tetragonal Gd2MgPd2 in #127 was studied in PBE, where its K_0 equals 70 GPa.